Computed values

| crystal | space group | theory | result |
|---|---|---|---|
| cubic In<sub>2</sub>Y<sub>6</sub>O | Fm-3m, no. 225 | r²SCAN | interband ε<sub>2</sub> at 3 eV 7.2; interband ε<sub>2</sub> at 5 eV 9.9 |
| Mg3Au4Zn4 | Immm | r²SCAN | cell volume per atom 18 Å³ per atom |